regular Al atom (as a self-trapping site) near the interface of amorphous Al2O3 on amorphous InGaZn4O7, z = 3.7 Å into a-Al2O3 (z = 0 at interface 2), bonding neighbors: 4 O by TASK (remark: one site in one model; shallow levels aren't counted) -> equilibrium charge state over the entire bandgap of amorphous InGaZn4O7 0.00 e